Calculated properties

[r2SCAN] ScTi2V intermetallic [P4/mmm]: Curie Weiss temperature = 182 K
[r2SCAN] tungsten oxide (W3O8) [Cmmm]: Curie Weiss temperature = 9.5 K
[r2SCAN] TiPtAl intermetallic [P63/mmc]: Curie Weiss temperature = 2.9 K
[r2SCAN+U] EuLu2Po4 [P2/m]: Curie Weiss temperature = 3.4 K